Computed values

formula; symmetry; experiment; functional; result
KCoIO6; P312; -; PBE+U; static dielectric constant 10.0
Nb2Co6Ba8O23; P1; -; r²SCAN+U; "density 6.31 g/cm³; energy above competing phases 16 meV/atom"
Zn2IrRu; R-3m; -; DFT (r2SCAN); bulk modulus 212 GPa
TaSn2O2F5; P-1; -; r²SCAN+rVV10; "density 5.88 g/cm³; energy above competing phases 24 meV/atom; cohesive energy 5.29 eV/atom"
nickel dihydroxide; R-3m; Ni(OH)2 (P-3m1): optical gap 3.7 eV (approximate, p-type, discharged electrode material, optical absorption); r²SCAN+rVV10; theoretical least direct gap 2.86 eV
Ni2Sr2O3F2; Fmmm; -; DFT (r2SCAN); volume 13.2 Å³ per atom
HfFe2Cl10; C2/m; -; r²SCAN+rVV10; formation energy -1.52 eV per atom
Pb2CdHgSr4; R-3m; -; DFT (r2SCAN); "density 6.71 g/cm³; energy above competing phases 2 meV/atom; cohesive energy 2.45 eV/atom; states at Fermi level 0.033 per eV per atom"